First-principles data

Pb3HgSe2Te2 (R-3m) by GFN1-xTB (tight binding) (remark: without LO-TO splitting) -> highest zone-center phonon frequency 186 cm⁻¹
FeNi12Ag3 (P4/mmm) by PET-OMat-S (machine-learned potential) (remark: without LO-TO splitting) -> highest zone-center phonon frequency 276 cm⁻¹
Zn3Hg2Se5 (R3m) by SevenNet-l3i5 (machine-learned potential) (remark: without LO-TO splitting) -> highest zone-center phonon frequency 202 cm⁻¹
Zr2Cu2GeSiSb2 (P-4m2) by PBEsol (remark: without LO-TO splitting) -> highest zone-center phonon frequency 295 cm⁻¹
IrTi7 (Fm-3m) by PET-OMAD-S (machine-learned potential) (remark: without LO-TO splitting) -> highest zone-center phonon frequency 269 cm⁻¹
V4NO (I41md) by PBEsol (remark: without LO-TO splitting) -> highest zone-center phonon frequency 727 cm⁻¹
AgInSb (R3m) by PET-OMAD-S (machine-learned potential) (remark: without LO-TO splitting) -> highest zone-center phonon frequency 135 cm⁻¹
C4H5N3Se (P-1), under an applied pressure of 3 GPa by r²SCAN+D3(BJ) (remark: without LO-TO splitting) -> highest zone-center phonon frequency 3243 cm⁻¹